First-principles data

We ran PBEsol on rescaled r²SCAN geometries on a S interstitial defect in cubic tungsten (space group Im$\bar{3}$m, No. 229) (in 1 bar H$_2$S + 1 bar H$_2$, provided no compound precipitates) (remark: not checked against measurements) and found that its log10 of the sulfur solubility (atoms per host atom) at 100 °C is -81.0, its log10 of the sulfur solubility (atoms per host atom) at 400 °C is -46.0 and its log10 of the sulfur solubility (atoms per host atom) at 800 °C is -29.7.

When a C atom (bonded to 2 H, C and N; one of 2 alike) of intact adsorbed SiMe3(NEt2) on dried a-SiO$_2$ slab with a free OH coverage of 1.4 nm⁻² and strained Si exposed at the surface (areal coverage of 0.69 per square nanometer) is calculated with PBEsol ΔSCF on r²SCAN+rVV10 geometries (remark: not checked against measurements; one small patch, and a learned potential made the glass; the surface is metastable, as it has a lower form), the core-level C 1s binding-energy shift (relative to C bonded to 2 H, N and C in gaseous SiMe3(NEt2)) is 0.61 eV.

We ran r²SCAN+rVV10 on 4H-SiC(0001), with one H on each top Si atom, after adsorbing 3.1 HF per nm² (A = 0.98 nm² per surface cell) (remark: a rebuilt layer, which a real surface needn't reach; on the hexagonally stacked one of this polytype's two terraces) and found that its average Bader charge, before surface modification, on surface Si atoms that receive 1 added F is 2.87 e, its final-state mean Bader charge of surface silicon bonded to 1 added F is 3.05 e, its initial mean bond distance to back-bonded C neighbors, intact bonds, for surface Si that takes up 1 added F is 1.879 angstrom and its mean bond distance from surface Si carrying 1 added F to its back-bonded C neighbors, intact bonds, after modification is 1.855 angstrom.

When the reaction CH* → C* + H* on Si-terminated C49-TiSi2(021) (axes a < c < b) is calculated with RPBE//rev-vdW-DF2, the E$_{TS}$ − E$_{IS}$, with the adsorbed reactant as initial state is 1.57 eV.